First-principles data

According to r2SCAN+rVV10, the reaction C5H13O3Si* + H* → C5H14O3Si at a full inhibitor layer of trimethoxy(propyl)silane (bound by Si(nPr)(OMe)3 + H* → SiC5H13O2* + CH4O; 2.0 per nm²) on a-TiO<sub>2</sub> (4.1 OH/nm²) (supercell area of 1.46 nm²) (remark: one patch of a glass that a learned potential made) has a d<sub>TS</sub>(H–O) of the bond formed in the reaction of 1.15 Å, a d<sub>TS</sub>(O–H) of the bond cleaved in the reaction of 1.30 Å and a lower bound for the imaginary normal-mode frequency of the first-order saddle point of 566 cm-1.
According to rev-vdW-DF2, HCOO adsorbed on Rh(111) precovered with 6.0 CO per nm² (1.01 nm² cell) has a d<sub>min</sub>(O–Rh), adsorbate O to surface Rh of 2.07 Å, an intra-adsorbate O–C bond length of 1.27 Å and an intra-adsorbate C–H bond length of 1.10 Å.
According to r2SCAN meta-GGA, Cl on Sc's site in Al2Sc (space group Fd-3m) has a relaxation volume V<sub>rel</sub> calculated with a supercell of 192 lattice sites of 6.6 Å^3 and a separation between the defect atom and its nearest Sc neighbour of 3.02 Å.
At the PBE0-D3(BJ)//ωB97X-D3(BJ) level, the gas-phase formation of Ni(HCOO)Cl and HCl from NiCl<sub>2</sub> and HCOOH by protonolysis (remark: the same calculation in ωB97M-V missed its lab check on transition metals' reaction enthalpies) shows an enthalpy of reaction at 298 K of 7.9 kJ mol⁻¹.
According to transition-state theory on HSE06-D3(BJ)//r2SCAN+rVV10, (cyclopentadienyl)tris(dimethylamido)hafnium adsorbed on a full inhibitor layer of butanoic acid (bound by nPrCOOH + OH* → C4H7O2* + H2O; 3.4 per nm²) on a-SiO<sub>2</sub> (4.1 OH/nm²) (supercell area of 1.45 nm²) (remark: not checked against measurements; one patch of a glass that a learned potential made; the slab has a lower form; with estimated vibrations) has an Arrhenius E<sub>a</sub> for molecular desorption at 250 °C of 0.78 eV, a log10[k<sub>des</sub>,mol (s⁻¹)] at 150 °C of 9.8, a log10[k<sub>des</sub>,mol (s⁻¹)] at 250 °C of 11.6 and a log10[k<sub>des</sub>,mol (s⁻¹)] at 350 °C of 12.8.
At the transition-state theory on CCSD(T)//PBE0-D3(BJ) level, the gas-phase reaction GeMe3(NEt2) → GeHMe3 + EtN=CHMe (remark: not checked against measurements) shows a log10 of the high-pressure-limit rate constant in s⁻¹ at 200 °C of -22.0, a log10 of the high-pressure-limit rate constant in s⁻¹ at 300 °C of -15.8 and a log10 of the high-pressure-limit rate constant in s⁻¹ at 400 °C of -11.5.
At the transition-state theory on r2SCAN+rVV10 level, the reaction O-H* + Ru(EtCp)2 → O-Ru(EtCp)* + EtCpH (Ru(EtCp)2 = bis(ethylcyclopentadienyl)ruthenium) at a full inhibitor layer of 3-hexyne (bound by hexyne + H* → C6H11*; 3.0 per nm²), less one molecule per cell, on monoclinic ZrO<sub>2</sub>(-111), hydroxylated (4.5 bridging OH per nm²) (1.33 nm² periodic slab, gas held at 10 Pa) (remark: not checked against measurements; the reference layer relaxed to a lower form; with estimated vibrations) shows a log10(k<sub>des</sub>/s⁻¹) of the gaseous product at 250 °C of 9.1 and a log10 of the reaction probability per surface collision at 250 °C of -21.5.
According to RPBE//rev-vdW-DF2, the reaction Al(N(CH3)2)2(Cp)* → Al(N(CH3)2)2* + (Cp)* on Al-terminated Al3Ta(110) (remark: this method puts whole depositions too far uphill) has a reaction energy at infinite separation of the adsorbed species of -0.36 eV.